Calculated properties

When TcO3Cl [R3m] is calculated with r²SCAN+rVV10, the net spin moment is 0.00 μB per atom.
We ran r²SCAN on Y3Fe9Co2B4 [P6/mmm] and found that its net spin moment is 0.62 μB per atom.
We ran r²SCAN+rVV10 on AgIn3SnP4 (silver indium tin phosphide) [R3m] and found that its net spin moment is 0.00 μB per atom.
We ran r²SCAN on RbLiOs2O6 (rubidium lithium osmium oxide) [P6_3/mmc] and found that its net spin moment is 0.00 μB per atom.
We ran r²SCAN+rVV10 on K2Pb2S3 (potassium lead sulfide) [C2/c] and found that its net spin moment is 0.00 μB per atom.
We ran HSEsol on CsTlMgSe2 (cesium thallium magnesium selenide) [I-4m2] and found that its net spin moment is 0.00 μB per atom.
When ScRe5B3 [Fmmm] is calculated with r²SCAN, the net spin moment is 0.00 μB per atom.
When TlCuSe2 [I-42d] is calculated with r²SCAN+rVV10, the net spin moment is 0.00 μB per atom.